Sr16SnGe7O32 (P1) was studied in r2SCANh, where its net spin moment equals 0.0 μB/atom.

KDyTe2 (R-3m) was studied in HSE06+D3, where its formation energy per atom equals -1.6 eV atom⁻¹.

GdIr3B2 (P6/mmm, #191) was studied in DFT-r2SCAN, where its ρ equals 15.55 g/cm3, its energy relative to competing phases equals 15 meV atom⁻¹, its cohesive energy per atom equals 7.03 eV atom⁻¹ and its DOS at the Fermi level equals 0.36 per eV per atom.

A neutral vacancy on the Co sublattice (V_Co) in Fe3Co4Ga (P4/mmm, #123) was studied in r2SCAN with the RPA's correction, where its cobalt vacancy energy E_vac with the random-phase approximation (RPA) correction equals 1.52 eV.

Within DFT-HSE06, LaB2O4Cl (P-1, #2) is found to have a calculated direct gap Eg^dir of 6.69 eV.

Ba3CuAu2 (Pnma, #62) was studied in r2SCAN+rVV10, where its formation energy per atom equals -0.5 eV atom⁻¹.

Mg3TeSe2 (Cc, #9) was studied in DD-r2SCANH with spin-orbit coupling, where its energy by which the lowest direct gap exceeds the band gap with the DD-r2SCANH functional equals 0.00 eV.

Within DFT-r2SCAN, yttrium heptatantalate (YTa7O19) (P-6c2, #188) is found to have a net spin moment of 0.0 μB/atom.

Within DFT-r2SCAN, DyPtGa2 (Cmcm) is found to have a formation energy per atom of -1.0 eV atom⁻¹.

A (101)-oriented surface of Zn3TeSe2 (Cc, #9) was studied in r2SCAN+rVV10, where its surface energy per unit area equals 0.5 J/m².

Within r2SCAN+rVV10, Ca2ZnN2 (I4/mmm, #139) is found to have a net spin moment of 0.0 μB/atom.

Within DFT-r2SCAN, Ni4Cu3Al (I4/mmm, #139) is found to have an rms group velocity of electrons at the Fermi energy of 3.97 10⁵ m/s, an ωp,a of 4.39 eV, an ωp,b of 4.39 eV and an ωp,c of 4.50 eV.

Within DD-r2SCANH with spin-orbit coupling, zinc blende beryllium selenide (F-43m, #216) is found to have a calculated bandgap energy of 3.9 eV. As measured, it has a band gap of 4.2 eV.

Within derived from the study of a defect (r2SCAN, against HSE06's band edges), and from the study of self-trapping (r2SCAN, with the carrier's self-interaction removed), pretulite (scandium phosphate) is found to have an energy cost of replacing a hole with a proton of -1.31 eV.

Within DFT-r2SCAN, Zr3Al2N (P4132) is found to have a largest atom-resolved magnetic moment of 0.07 μ_B, a net magnetization of 0.06 T, an absolute spin polarisation at the Fermi level of 29 % and a ferromagnetic stabilization energy relative to the lowest competing magnetic order of 6 meV per magnetic atom.

RbCdGeAs2 (P-1, #2) was studied in DFT-r2SCAN, where its hydrogenic donor binding energy equals 49.5 meV, its effective donor Bohr radius aD equals 11.3 Å and its static permittivity εs in the screened Coulomb potential of a point charge equals 12.8.

MgAg2Cd (Fm-3m, #225) was studied in DFT-r2SCAN, where its ρ equals 8.01 g/cm3, its energy relative to competing phases equals -8 meV atom⁻¹, its cohesive energy per atom equals 2.28 eV atom⁻¹ and its DOS at the Fermi level equals 0.26 per eV per atom.

TlBiP2S6 (P21, #4) was studied in r2SCAN+rVV10, where its net spin moment equals 0.0 μB/atom.

A dilute Ga impurity in ZrNi2Ge3 (I4/mmm, #139) was studied in DFT-r2SCAN, where its dilute heat of solution of Ga equals -0.47 eV, its gallium solution energy E_sol at saturation equals -0.11 eV, its relaxation volume of the Ga solute equals -0.1 Å³ and its excess of the dissolution enthalpy at saturation over its element-referenced value equals 0.36 eV.

PrY3In4(AsO4)8 (I-42m, #121) was studied in B3LYP (remark: 4f levels left out), where its calculated Eg (with SOC) equals 4.40 eV.

Ti2BeSi2 (C2/m, #12) was studied in DFT-r2SCAN, where its ρ equals 4.02 g/cm3, its energy relative to competing phases equals 19 meV atom⁻¹, its cohesive energy per atom equals 5.15 eV atom⁻¹ and its DOS at the Fermi level equals 0.29 per eV per atom.

A (112)-oriented surface of infinite-layer CaCuO2 was studied in r2SCAN+rVV10, where its surface energy per unit area equals 1.3 J/m².

Within r2SCAN+rVV10, SmInS3 (Pmc21) is found to have a ρ of 5.21 g/cm3 and an energy relative to competing phases of 22 meV atom⁻¹. When SmInS3 (orthorhombic, Pbam) is measured, the density is 5.08 g/cm³ (directly measured density).

Within the study of doping limits (r2SCAN, against HSE06's band edges), CsNdZnTe3 (Cmcm, #63) is found to have an n-type doping limit below the CBM of 0.31 eV and an EF − EV at the p-type doping limit of -0.37 eV.

A (001)-oriented surface of Mn3Ni12Sb (P4/mmm, #123) was studied in DFT-r2SCAN, where its surface energy per unit area equals 1.6 J/m².

CaCd7Zn8Se8S8 (P1, #1) was studied in DFT-r2SCAN, where its ρ equals 4.80 g/cm3, its energy relative to competing phases equals 117 meV atom⁻¹ and its cohesive energy per atom equals 2.88 eV atom⁻¹.

Within DFT-r2SCAN, a neutral vacancy on the N sublattice (V_N) in Sc4ZrN4 (I4/m, #87) (nitrogen-rich environment) is found to have a formation enthalpy of 4.7 eV.

Within DFT-r2SCAN, a (10-10)-oriented surface of gallium nitride (GaN) is found to have a surface energy per unit area of 1.9 J/m².

Ce2Zn (C2/c, #15) was studied in DFT-r2SCAN, where its largest atom-resolved magnetic moment equals 0.67 μ_B, its net magnetization equals 0.25 T, its absolute spin polarisation at the Fermi level equals 30 % and its ferromagnetic stabilization energy relative to the lowest competing magnetic order equals 12 meV per magnetic atom.

Within DFT-r2SCAN, a (010)-oriented surface of MgAl2GeN4 (Pmn21, #31) is found to have an ionisation energy of 4.9 eV.

Within the study of doping limits (r2SCAN, against HSE06's band edges), Cu2ZnSnSe2S2 (C2) is found to have an EF − EV at the p-type doping limit of 0.06 eV and an n-type doping limit below the CBM of 0.31 eV.

Within r2SCAN+rVV10, Bi3SeS3 (P21/m, #11) is found to have a net spin moment of 0.0 μB/atom.